Calculated properties

r²SCAN predicts that BiAl2S4 in P4/nnc has a K0 of 25 GPa.
HSE06 gives hexagonal BF3Mg3O3 in P6_3/m, no. 176 a lattice thermal conductivity along the most conductive direction at 300 K from the Boltzmann transport equation with HSE06 of 18.68 W/(m·K).
r²SCAN gives orthorhombic platinum digermanide (PtGe2) in Pnnm, no. 58 a vF (rms) of 6.06 10⁵ m/s, an a-axis plasma frequency of 3.91 eV, a plasma frequency ωp along b of 5.00 eV and a c-axis plasma energy ħω_p of 3.90 eV.
r²SCAN gives hexagonal GePd5Sb in P6_3cm, no. 185 a net magnetic moment μ of 0.00 Bohr magnetons per atom.